When the mean line of the regular Ge atoms inside the amorphous GeO2 in a stack of nitrided GeO2 on Ge(001) is calculated with PBEsol ΔSCF on HSE06 geometries (remark: one small model of the interface; includes this model's interface dipole), the Ge 2p BE shift (reference: mean Ge⁰ peak position inside the Ge layer) is 2.11 eV.